Calculated properties

the gas-phase abstraction Rh(EtCp)(CO)2 + Br → Rh(cyclo[C(CHCH3)CHCHCHCH])(CO)2 + HBr; r²SCAN-D4//ωB97X-D3(BJ) (remark: the same calculation in ωB97M-V missed its lab check on transition metals' reaction enthalpies); enthalpy change from reactants to products at 298 K -23.3 kJ mol⁻¹
gas-phase ligand exchange Ti(N(CH3)2)2Cl2 + SiH2Cl2 → Ti(N(CH3)2)Cl3 + SiH2ClN(CH3)2; ωB97M-V//ωB97X-D3(BJ) (remark: not checked against measurements); enthalpy change from reactants to products at 298 K -27.7 kJ mol⁻¹; ΔG_rxn (100 °C, 1 bar) -28.8 kJ mol⁻¹; ΔG_rxn (200 °C, 1 bar) -29.0 kJ mol⁻¹; ΔG_rxn (300 °C, 1 bar) -29.1 kJ mol⁻¹; ΔG_rxn (400 °C, 1 bar) -29.2 kJ mol⁻¹
reaction of WCl5 with HBr to form WBrCl4 and HCl in the gas phase; r²SCAN-D4//ωB97X-D3(BJ) (remark: the same calculation in ωB97M-V missed its lab check on transition metals' reaction enthalpies; strong spin-orbit coupling is left out); enthalpy change from reactants to products at 298 K -3.3 kJ mol⁻¹
gas-phase addition Mo((CH3)3CN)2Cl2 + BH3 → MoH(BH2NC(CH3)3)((CH3)3CN)Cl2; PW6B95-D3(BJ)//ωB97X-D3(BJ) (remark: not checked against measurements; a species has a lower, rearranged form); enthalpy change from reactants to products at 298 K -97.5 kJ mol⁻¹
the gas-phase protolysis Al(CH3CH(CH3)O)(CH3)F + HF → Al(CH3CH(CH3)O)F2 + CH4; r²SCAN-D4//ωB97X-D3(BJ); enthalpy change from reactants to products at 298 K -172.6 kJ mol⁻¹
addition channel of the gas-phase WOF4 + HF reaction leading to W(OH)F5; PBE0-D3(BJ)//ωB97X-D3(BJ) (remark: not checked against measurements); enthalpy change from reactants to products at 298 K -40.7 kJ mol⁻¹
GaH2F + BH3 → GaH3 + BH2F (gas-phase ligand exchange); PBE0-D3(BJ)//ωB97X-D3(BJ) (remark: not checked against measurements); enthalpy change from reactants to products at 298 K -50.7 kJ mol⁻¹
reaction of TaBr4Cl with HCl to form TaBr3Cl2 and HBr in the gas phase; ωB97M-V//ωB97X-D3(BJ) (remark: this method missed its lab check on transition metals' reaction enthalpies); enthalpy change from reactants to products at 298 K -5.2 kJ mol⁻¹; ΔG_rxn (100 °C, 1 bar) -4.2 kJ mol⁻¹; ΔG_rxn (200 °C, 1 bar) -4.1 kJ mol⁻¹; ΔG_rxn (300 °C, 1 bar) -4.0 kJ mol⁻¹; ΔG_rxn (400 °C, 1 bar) -4.0 kJ mol⁻¹
reaction of WO(OH)3F with H2O to form WO(OH)4 and HF in the gas phase; CCSD(T)//ωB97X-D3(BJ) (remark: the same calculation in ωB97M-V missed its lab check on transition metals' reaction enthalpies); enthalpy change from reactants to products at 298 K 42.0 kJ mol⁻¹
gas-phase ligand exchange Ti(N(CH3)2)2Cl2 + Al(CH3)3 → Ti(N(CH3)2)(CH3)Cl2 + Al(N(CH3)2)(CH3)2; PW6B95-D3(BJ)//ωB97X-D3(BJ) (remark: not checked against measurements); enthalpy change from reactants to products at 298 K 27.5 kJ mol⁻¹
gas-phase abstraction Rh(MeCp)(chd) + F → Rh(cyclo[C(CH2)CHCHCHCH])(chd) + HF, chd: 1,3-cyclohexadiene; PBE0-D3(BJ)//ωB97X-D3(BJ) (remark: the same calculation in ωB97M-V missed its lab check on transition metals' reaction enthalpies); enthalpy change from reactants to products at 298 K -181.3 kJ mol⁻¹
MoI4 + N2H4 → Mo(NH2)2I4 (gas phase, oxidative addition); PW6B95-D3(BJ)//ωB97X-D3(BJ) (remark: the same calculation in ωB97M-V missed its lab check on transition metals' reaction enthalpies); enthalpy change from reactants to products at 298 K -51.0 kJ mol⁻¹
the gas-phase ligand exchange Al(C2H5)Cl2 + Zn(C2H5)2 → Al(C2H5)2Cl + Zn(C2H5)Cl; r²SCAN-D4//ωB97X-D3(BJ) (remark: not checked against measurements); enthalpy change from reactants to products at 298 K -2.8 kJ mol⁻¹
reaction of InF3 with PH3 to form In(PH2)F2 and HF in the gas phase; CCSD(T)//ωB97X-D3(BJ); enthalpy change from reactants to products at 298 K -34.9 kJ mol⁻¹
the gas-phase abstraction Ir(EtCp)(CO)2 + NH2 → Ir(cyclo[C(CHCH3)CHCHCHCH])(CO)2 + NH3; ωB97M-V//ωB97X-D3(BJ) (remark: this method missed its lab check on transition metals' reaction enthalpies); enthalpy change from reactants to products at 298 K -74.5 kJ mol⁻¹; ΔG_rxn (100 °C, 1 bar) -79.4 kJ mol⁻¹; ΔG_rxn (200 °C, 1 bar) -80.7 kJ mol⁻¹; ΔG_rxn (300 °C, 1 bar) -82.0 kJ mol⁻¹; ΔG_rxn (400 °C, 1 bar) -83.3 kJ mol⁻¹
reaction of RuOClF3 with HCl to form RuOCl2F2 and HF in the gas phase; PBE0-D3(BJ)//ωB97X-D3(BJ) (remark: the same calculation in ωB97M-V missed its lab check on transition metals' reaction enthalpies); enthalpy change from reactants to products at 298 K -44.7 kJ mol⁻¹
CuI + SiH2Cl2 → Cu(SiHCl2) + HI (silylation, gas phase); CCSD(T)//ωB97X-D3(BJ) (remark: not checked against measurements); enthalpy change from reactants to products at 298 K 103.2 kJ mol⁻¹
WH3F3 + BH3 → WH4F2 + BH2F (gas-phase ligand exchange); CCSD(T)//ωB97X-D3(BJ) (remark: not checked against measurements); enthalpy change from reactants to products at 298 K -26.6 kJ mol⁻¹
reaction of ScH2Br with H2 to form ScH3 and HBr in the gas phase; CCSD(T)//ωB97X-D3(BJ) (remark: the same calculation in ωB97M-V missed its lab check on transition metals' reaction enthalpies); enthalpy change from reactants to products at 298 K 225.1 kJ mol⁻¹
Ir(hfac)(CO)2 + NH3 → IrH(hfac)(NH2)(CO)2 (gas phase, oxidative addition), hfac: hexafluoroacetylacetonate; ωB97M-V//ωB97X-D3(BJ) (remark: this method missed its lab check on transition metals' reaction enthalpies); enthalpy change from reactants to products at 298 K 43.3 kJ mol⁻¹; ΔG_rxn (100 °C, 1 bar) 99.1 kJ mol⁻¹; ΔG_rxn (200 °C, 1 bar) 114.1 kJ mol⁻¹; ΔG_rxn (300 °C, 1 bar) 128.9 kJ mol⁻¹; ΔG_rxn (400 °C, 1 bar) 143.4 kJ mol⁻¹
gas-phase ligand metathesis Mo(N(CH3)2)4 + AlH3 → MoH(N(CH3)2)3 + AlH2(N(CH3)2); PW6B95-D3(BJ)//ωB97X-D3(BJ) (remark: not checked against measurements); enthalpy change from reactants to products at 298 K -14.5 kJ mol⁻¹
gas-phase ligand exchange Cu(hfac)(vtms) + BH3 → CuH(vtms) + BH2OC(CF3)(CHC(CF3)(O)), hfac: hexafluoroacetylacetonate, vtms: vinyltrimethylsilane, SiC5H12; r²SCAN-D4//ωB97X-D3(BJ) (remark: not checked against measurements); enthalpy change from reactants to products at 298 K 32.4 kJ mol⁻¹
Pt(CH3)2(CO)2 + GeH4 → PtH(CH3)(CO)2 + GeH3CH3 (gas-phase ligand exchange); r²SCAN-D4//ωB97X-D3(BJ) (remark: not checked against measurements); enthalpy change from reactants to products at 298 K -26.2 kJ mol⁻¹
Ir(CH2CHCH2)(CO)3 + HI → IrH(CH2CHCH2)I(CO)3 (gas phase, oxidative addition); ωB97M-V//ωB97X-D3(BJ) (remark: this method missed its lab check on transition metals' reaction enthalpies; the path may end in a higher isomer of the product); enthalpy change from reactants to products at 298 K -73.4 kJ mol⁻¹; ΔG_rxn (100 °C, 1 bar) -21.9 kJ mol⁻¹; ΔG_rxn (200 °C, 1 bar) -7.4 kJ mol⁻¹; ΔG_rxn (300 °C, 1 bar) 7.2 kJ mol⁻¹; ΔG_rxn (400 °C, 1 bar) 21.8 kJ mol⁻¹
the gas-phase protolysis Hf(NH2)3F + NH3 → Hf(NH2)4 + HF; PBE0-D3(BJ)//ωB97X-D3(BJ) (remark: the same calculation in ωB97M-V missed its lab check on transition metals' reaction enthalpies); enthalpy change from reactants to products at 298 K 120.9 kJ mol⁻¹
RhH(PF3)3 + H2O → RhH2(OH)(PF3)3 (gas phase, oxidative addition); PW6B95-D3(BJ)//ωB97X-D3(BJ) (remark: the same calculation in ωB97M-V missed its lab check on transition metals' reaction enthalpies; a species has a lower, rearranged form); enthalpy change from reactants to products at 298 K 60.7 kJ mol⁻¹
gas-phase reaction CH3C(CH3)NCHCH2 → CH3C(CH2)NCHCH2 + H; ωB97M-V//PBE0-D3(BJ) (remark: not checked against measurements); molar enthalpy of reaction at 298 K 358.9 kJ mol⁻¹
gas-phase protolysis Hf(N(CH3)2)3Cp + N2H4 → Hf(N(CH3)2)2(NH2NH)Cp + HN(CH3)2; PW6B95-D3(BJ)//ωB97X-D3(BJ) (remark: the same calculation in ωB97M-V missed its lab check on transition metals' reaction enthalpies); enthalpy change from reactants to products at 298 K -25.5 kJ mol⁻¹
reaction of Ta(CH3)2Cl3 with HCl to form Ta(CH3)Cl4 and CH4 in the gas phase; CCSD(T)//ωB97X-D3(BJ) (remark: the same calculation in ωB97M-V missed its lab check on transition metals' reaction enthalpies); enthalpy change from reactants to products at 298 K -137.9 kJ mol⁻¹
gas-phase silylation Rh(EtCp)(cod) + SiH4 → Rh(SiH3)(cod) + EtCpH, EtCpH: 1-ethylcyclopentadiene, cod: 1,5-cyclooctadiene; PW6B95-D3(BJ)//ωB97X-D3(BJ) (remark: not checked against measurements); enthalpy change from reactants to products at 298 K 172.2 kJ mol⁻¹
reaction of RuOF4 with HBr to form RuOBrF3 and HF in the gas phase; PBE0-D3(BJ)//ωB97X-D3(BJ) (remark: the same calculation in ωB97M-V missed its lab check on transition metals' reaction enthalpies); enthalpy change from reactants to products at 298 K -61.9 kJ mol⁻¹
the gas-phase ligand exchange WHCl4 + BH3 → WH2Cl3 + BH2Cl; PW6B95-D3(BJ)//ωB97X-D3(BJ) (remark: not checked against measurements; a structure keeps a stray imaginary mode; strong spin-orbit coupling is left out); enthalpy change from reactants to products at 298 K -19.5 kJ mol⁻¹